DFT results

When AcSBr (P4/nmm) (+1.2% uniaxial strain along [001]) is calculated with r2SCAN meta-GGA, the lowest optical phonon at the zone centre (negative if imaginary) is 60.13 cm⁻¹, the mean electronic relative permittivity is 4.397, the long-wavelength refractive index (mean over directions) is 2.097 and the birefringence (extraordinary less ordinary index) is -0.081.